Within DFT (PBEsol), a BaTiO3–BaSnO3 perovskite superlattice with (111) orientation (1 and 1 cation planes in turn, stress-free, space group Fm-3m) (remark: not checked against measurements) is found to have a lowest zone-center optical phonon (40-atom cell, no LO-TO splitting) of 96 cm-1 and a highest zone-center optical phonon (40-atom cell, no LO-TO splitting) of 749 cm-1.